First-principles data

When the reaction As-As + H2 → As-H + H-As of one molecule with one As-As bond in amorphous As2Se3 (at one 2.51 Å bond picked for a low transition state and as typical, with the attacked As bonded to 1 Se and 2 As, and the leaving As to 2 Se and 1 As at angles of 89° and 107° to the bond, in the product) is calculated with r2SCAN+rVV10 (remark: a learned potential made the glass), the atoms-in-molecules (AIM) charge on the As undergoing attack is 0.43 e, the Bader charge of the leaving arsenic is 0.60 e, the Bader charge of the molecule's attacking hydrogen is -0.22 e and the Bader charge on the transferred H atom is -0.22 e.